DFT results

Crystal & Space group & Case & Functional & Remark & Result \\
\hline
PtSeSO8 & Cm, no. 8 & - & MACE-MPA-0+D3(BJ) (machine-learned potential) & - & E_f -0.87 eV per atom \\
LaCo2GeP & I4mm, no. 107 & - & GGA-PBEsol & - & c-axis Drude plasma frequency 4.791 eV; ⟨ρλ⟩ (orientational average) 14.18 10⁻¹⁶ Ω m²; ab-plane ρ × λ 18.33 10⁻¹⁶ Ω m²; ρ0λ along c 9.755 10⁻¹⁶ Ω m²; Poisson's ratio (Hill) 0.262; longitudinal sound velocity vl (polycrystalline) 5.361 km/s \\
Ti2Sn2PtS10 & P-3m1, no. 164 & - & rev-vdW-DF2 & doubtful: the gap is so narrow that the bands may be inverted & direction-averaged hole mass mh (harmonic mean) 1.236 m_e \\
ordered Hf1.75Zr0.25Al & Cm, no. 8 & - & HISS & - & calculated bandgap energy 0.00 eV \\
BaHfP2 & R-3m, no. 166 & - & PET-OMat-S (machine-learned potential) & without LO-TO splitting & top zone-centre optical mode 313 cm^-1 \\
LaYRhNi & Amm2, no. 38 & - & OFR2 & doubtful: it includes the strain energy of another functional's geometry & E_f -0.55 eV per atom \\
BaMgIn2 & Fm-3m, no. 225 & - & r2SCAN+D3(BJ) & - & E_f -0.33 eV per atom \\
KNaTl2I4 & P2/m, no. 10 & +3% uniaxial strain parallel to [100] & r²SCAN & - & distance from Na to its farthest first-shell neighbor 3.378 Å; average transverse strain -1.031 % \\
InGaAlP3 & Cm, no. 8 & - & GFN1-xTB (tight binding) & - & G_VRH 33.76 GPa; Hill Young's modulus EH 87.53 GPa; Poisson's ratio (Hill) 0.296; empirically predicted hardness HV 5.098 GPa; longitudinal sound velocity vl (polycrystalline) 5.651 km/s; vt (polycrystal) 3.040 km/s \\
CaAgSeCl & R-3m, no. 166 & - & rVV10 & - & volume 24.8 A^3/atom \\
CsCl3 & R-3m, no. 166 & - & HSE & - & K0 9 GPa \\
RbNaO & F-43m, no. 216 & - & vdW-DF-cx & - & volume 20.5 A^3/atom \\
RbIrS2 & R3m, no. 160 & - & GGA-PBEsol & - & calculated bandgap energy 1.17 eV \\
Ti4AuGaC2 & P-6m2, no. 187 & - & HSE & - & calculated bandgap energy 0.00 eV \\
Au2CuSn & R3m, no. 160 & (10-10) biaxial strain, ε = -1% & vdW-DF-cx & doubtful & strain energy Es 0.808 meV per atom \\
BaSrZnSi & R3m & on the lattice of BaSrZnAl & vdW-DF3-opt2 & - & DOS within ~0.2 eV of EF 0.555 states/eV per atom; average Fermi velocity 2.448 10⁵ m/s \\